Formula & Symmetry & Theory & Result \\
\hline
BaSr$_{2}$Co$_{2}$O$_{6}$ & #139 & PBE+U & cell length a 3.964 angstrom; c-axis lattice parameter 20.60 angstrom \\
oP10-iron tetraboride & - & r²SCAN & D(E) averaged from about 0.2 eV below to about 0.2 eV above E$_{F}$ 0.291 states/eV per atom \\